otherwise hydrogen-covered silicon (001)-(2×1) surface, reaction GeCl4(g) → GeCl3* + Cl* (dissociative adsorption) at the two atoms of one dimer (bare Ge and bare Ge), 2.36 nm² simulation cell; HSE06-D3(BJ)//r2SCAN+rVV10 with a ωB97M-V cluster correction (remark: not checked against measurements); adsorption energy of the reactant before it reacts (negative values mean binding) -0.57 eV; reaction energy relative to the separated reactants -2.74 eV
α-Si3N4, Ti in an interstitial position; DFT (r2SCAN) (remark: the spin is unsure; a lower state may be missing); unpaired-spin count for q = +3 1; unpaired-spin count for q = +2 2; unpaired-spin count for q = +1 3; unpaired-spin count for q = 0 0.0; unpaired-spin count for q = -2 0.0; unpaired-spin count for q = -3 1
one Ta atom on free-standing pristine monolayer 1H-WSe2; HSE06+rVV10 on r2SCAN+rVV10 geometries (remark: not checked against measurements; a trap on the path costs more to leave; the highest hop lies on one face, not in the crossing; assumes that the spin changes freely); trans-sheet penetration energy barrier measured from the as-landed position 0.37 eV
gaseous BCl3(SMe2), name: trichloro(dimethyl sulfide)boron; ωB97X-D3(BJ); zero-point vibrational energy 2.359 eV
amorphous form of InGaZnO4, In atom (neighbours O at 2.10, 2.15, 2.17, 2.25, 2.27 and 2.54 Å; nearest metal Ga at 3.00 Å; 3.88 Å from the defect) at an O vacancy holding one H (charge 0; as H on metal; the missing O was bonded to 1 In, 1 Ga and 1 Zn; nearest metals Ga at 1.8 Å, Zn at 2.1 Å, In at 2.5 Å, Zn at 2.7 Å and Zn at 3.2 Å); LAK on r2SCAN geometries (remark: a learned potential made the glass; it may ionize in a larger cell; this form is never the stable one in HSE06); spin-up minus spin-down s-electron count in the atomic PAW sphere 0.006 electrons; p-projected spin density integrated over the atomic PAW sphere 0.003 electrons; d-projected spin population within the atomic PAW sphere 0.001 electrons
AlN(10-10) (initially clean) + 4.3 HBr(ads) per nm², in-plane supercell area: 0.93 nm2; r2SCAN+rVV10; mean net atomic charge (Bader) of added Br with 1 Al neighbors -0.80 e; mean length of the Br-Al bonds formed by added Br with Al coordination number 1 2.310 angstrom
Ni(cyclo[CCHCHCHCH])(NO) adsorbed on Ni-terminated δ-Ni2Si(100) (axes b < a < c); rev-vdW-DF2; q_Bader(ads) -0.73 e; adsorption-induced work function change at a coverage of one adsorbate per 1.05 nm² -0.12 eV; highest unscaled harmonic adsorbate frequency ω_max 3088 cm^-1
Hf1 O4 Zr1 [Cmmm, #65], As at the Zr position, best-case growth conditions for incorporation, μ_As = -0.76 eV and μ_Zr = -8.04 eV with the elemental standard states as zero; r2SCAN with HSE06 band edges (remark: the host itself is unstable; the chemical potentials are unsure; not checked against measurements); charge-state +1 formation energy (E_F at the VB maximum) -1.56 eV; charge-state 0 formation energy (E_F at the VB maximum) 1.65 eV; charge-state -1 formation energy (E_F at the VB maximum) 3.84 eV; ΔH_f (E_F = E_VBM + E_g/2) 1.09 eV